When GaP (F-43m) with Si on 1.56% of the Ga sites (3.9×10²⁰ cm⁻³) (periodic array of neutral dopants, at the undoped r2SCAN lattice, no spin-orbit coupling) is calculated with LAK on r2SCAN geometries (remark: not checked against measurements), the CBM-referenced L-valley energy of the dopant-free host is 0.229 eV, the doping shift ΔE_L − ΔE_c of the CB valley at L relative to the band edge is 0.011 eV and the conduction valley offset ΔE_Γ from the band edge (undoped host) is 0.660 eV.
When Cu-substituted ZnTe (F-43m, Zn-site dopant fraction 6.25%, dopant concentration 1.1×10²¹ cm⁻³) (neutral dopant repeated periodically, cell clamped at the dopant-free r2SCAN+rVV10 lattice, SO coupling ignored) is calculated with LAK on r2SCAN geometries (remark: not checked against measurements), the CBM-referenced L-valley energy of the dopant-free host is 0.256 eV and the doping shift ΔE_L − ΔE_c of the CB valley at L relative to the band edge is 0.003 eV.
When SiGe (F-43m) with Se on 6.25% of the Ge sites (1.5×10²¹ cm⁻³) (ordered alloy, periodic array of neutral dopants, at the undoped r2SCAN lattice, no spin-orbit coupling) is calculated with LAK on r2SCAN geometries (remark: not checked against measurements; its carriers are neither clearly free nor bound), the CBM-referenced L-valley energy of the dopant-free host is 0.450 eV.
When GaAs (F-43m) with F on 3.12% of the As sites (6.9×10²⁰ cm⁻³) (periodic impurities in the neutral charge state, lattice vectors from r2SCAN before doping, defect point group C_2v, SOC off) is calculated with LAK on r2SCAN geometries (remark: not checked against measurements), the CBM-referenced L-valley energy of the dopant-free host is 0.269 eV and the doping shift ΔE_L − ΔE_c of the CB valley at L relative to the band edge is -0.086 eV.